| Crystal | Space group | System | Method | Remark | Result |
|---|---|---|---|---|---|
| InGaZnO4 | P2/m | N on O's site next to a vacancy of In, Ga and Zn ordered in rows, charge +4, C1 symmetry, local vibrational mode: the 4th highest of 5 | DFT-r2SCAN | the structure may be metastable in r2SCAN | KE(defect N)/KE(mode) 0.75; fraction of the mode's kinetic energy on one O atom 1.30 Å from the defect N atom 0.10; fraction of the mode's kinetic energy on one O atom 1.24 Å from the defect N atom 0.07; fraction of the mode's kinetic energy on one O atom 1.23 Å from the defect N atom 0.07 |
| beta-trisilicon tetranitride | - | point defect H_i, charge +1, C3 symmetry, local vibrational mode: the highest of 3, mainly a stretch of N-H | DFT-r2SCAN | - | KE(defect H)/KE(mode) 0.92; fraction of the mode's kinetic energy on one N atom 1.08 Å from the defect H atom 0.07; angle between the c axis and the displacement of the defect H atom 0 ° |
| monoclinic hafnium(IV) oxide | P21/c, #14 | Lu_Hf-C_O pair, charge +3, at a 3-fold site of O, C1 symmetry, local vibrational mode: the 2nd highest of 3, an asymmetric O-C-O stretch | DFT-r2SCAN | the structure may be metastable in r2SCAN | KE(defect C)/KE(mode) 0.67; fraction of the mode's kinetic energy on one O atom 1.33 Å from the defect C atom 0.24; fraction of the mode's kinetic energy on one O atom 1.31 Å from the defect C atom 0.07 |
| gallium mononitride (GaN) | - | N_i-N_i pair, charge +2, Cs symmetry, local vibrational mode: the 3rd highest of 8 found about its light atoms, mainly a stretch of N-N | DFT-r2SCAN | the defect has a further local mode, which wasn't calculated | mode kinetic energy fraction on one of the two defect N atoms 0.45; modal KE fraction (N neighbor, 1.36 Å from defect N) 0.38; E_kin(atom)/E_kin(mode) for the other of the two N atoms in the defect 0.08; modal KE fraction (N neighbor, 1.34 Å from defect N) 0.07; inclination to the c axis of the motion of one atom of the defect's nitrogen pair 68 ° |
| 4H-carborundum | P63mc, #186 | H_i-C_i pair, 4H polytype, charge 0, Cs symmetry, local vibrational mode: the 4th highest of 7, a bend or wag of H across its bond to C | DFT-r2SCAN | - | KE(defect H)/KE(mode) 0.89; KE(defect C)/KE(mode) 0.09; angle between the c axis and the displacement of the defect H atom 90 ° |
| germanium (Ge) | - | H_i-F_i pair, at the measured lattice, charge 0, C3v symmetry, local vibrational mode: the 2nd highest of 3, mainly a stretch of Ge-F | DFT-r2SCAN | the structure may be metastable in r2SCAN | KE(defect F)/KE(mode) 0.86; fractional contribution to the mode kinetic energy from a Ge neighbour 1.80 Å away from the H of the defect 0.13; angle between ⟨111⟩ and the displacement of the defect F atom 0 ° |
| bixbyite diindium trioxide | Ia-3, #206 | H_i-Al_In pair, charge +1, C1 symmetry, local vibrational mode: the 4th highest of 4, in a phonon gap | DFT-r2SCAN | - | fraction of the mode's kinetic energy on one O atom 0.98 Å from the defect H atom 0.03; kinetic energy distribution (KED) fraction for the 3rd most contributing of 3 O atoms located 1.99 Å from the defect Al 0.03 |
| alpha-quartz silicon(IV) oxide | - | Va_Si-C_Si pair, charge 0, C1 symmetry, local vibrational mode: the 2nd highest of 5, in a phonon gap | DFT-r2SCAN | may depend on the cell's size and k-points | KE(defect C)/KE(mode) 0.32; modal KE fraction (O neighbor, 1.41 Å from defect O) 0.18; fraction of the mode's kinetic energy on one O atom 1.39 Å from the defect C atom 0.16; fraction of the mode's kinetic energy on one O atom 1.36 Å from the defect C atom 0.10; KE(defect O)/KE(mode) 0.08; fraction of the mode's kinetic energy on a nearby Si atom 0.04 |
| zinc monoxide (ZnO) | - | point defect N_i, charge 0, Cs symmetry, local vibrational mode: the highest of 3, mainly a stretch of O-N | DFT-r2SCAN | - | KE(defect N)/KE(mode) 0.55; fraction of the mode's kinetic energy on one O atom 1.37 Å from the defect N atom 0.45; angle between the c axis and the displacement of the defect N atom 48 ° |
| α-Al2O3 | R-3c | C on Al's site next to Ca on Al's site, charge -2, C1 symmetry, local vibrational mode: the 2nd highest of 2, mainly a stretch of O-C | DFT-r2SCAN | - | KE(defect C)/KE(mode) 0.56; fraction of the mode's kinetic energy on one O atom 1.39 Å from the defect C atom 0.25; angle between the c axis and the displacement of the defect C atom 64 ° |
| elemental silicon (Si) | - | Pt_Si-B_Si pair, charge 0, Cs but nearly C3v symmetry, local vibrational mode: the 2nd highest of 2 | DFT-r2SCAN | - | KE(defect B)/KE(mode) 0.72; fractional contribution to the mode kinetic energy from a Si neighbour 2.09 Å away from the B of the defect 0.11; fractional contribution to the mode kinetic energy from a Si neighbour 2.08 Å away from the B of the defect 0.11; angle between ⟨110⟩ and the displacement of the defect B atom 0 ° |
| aluminium nitride (AlN) | - | H_i-Va_N pair, charge 0, Cs symmetry, local vibrational mode: the 3rd highest of 3, a bend or wag of H across its bonds to Al and Al | DFT-r2SCAN | - | KE(defect H)/KE(mode) 0.83; angle between the c axis and the displacement of the defect H atom 9 ° |
| monoclinic ZrO2 | P21/c | interstitial H next to interstitial O, charge -1, C1 symmetry, local vibrational mode: the highest of 3, mainly a stretch of O-H | DFT-r2SCAN | - | KE(defect H)/KE(mode) 0.94; KE(defect O)/KE(mode) 0.06 |
| gallium monoarsenide (GaAs) | - | H_i-C_As pair, charge 0, C3v symmetry, local vibrational mode: the 4th highest of 4 | DFT-r2SCAN | - | KE(defect C)/KE(mode) 0.84; KE(defect H)/KE(mode) 0.07; squared amplitude of the normalized mass-weighted eigenvector on a Ga atom 2.04 Å from the defect C, largest of 3 such values 0.03; fraction of the mode's kinetic energy on a Ga atom 2.04 Å from the defect's C atom (2nd largest fraction among 3 such atoms) 0.03; fraction of the mode's kinetic energy on a Ga atom 2.04 Å from the defect's C atom (3rd largest fraction among 3 such atoms) 0.03; angle between ⟨111⟩ and the displacement of the defect C atom 0 ° |
| zircon-type hafnium(IV) silicate | - | H_i-Si_Hf pair, charge -1, C1 symmetry, local vibrational mode: the highest of 4, mainly a stretch of Si-H | DFT-r2SCAN | - | KE(defect H)/KE(mode) 0.96; KE(defect Si)/KE(mode) 0.04; angle between the c axis and the displacement of the defect H atom 68 ° |